Simulation summary

compound; theory; remark; excess energy of the Ta_Mo–V_Mo defect complex over the most favorable Ta state there [eV]
Ta diffusion along the Σ5 (210)[001] symmetric tilt grain boundary in bcc Mo; DFT (PBEsol); "the same calculation in r2SCAN missed its lab check; may depend on the cell's width"; 0.50